Computed values

1. TiH(CH₃)Cl₂* on Al-terminated Al₃Ti(110): rev-vdW-DF2 shortest adsorbate-surface Ti-Ti bond length 2.69 angstrom, d_min(Ti–Al), adsorbate Ti to surface Al 2.74 angstrom, d_min(C–Al), adsorbate C to surface Al 2.15 angstrom, d_min(Cl–Al), adsorbate Cl to surface Al 2.38 angstrom, d_min(H–Al), adsorbate H to surface Al 1.73 angstrom, d(Ti–C) in the adsorbate 2.31 angstrom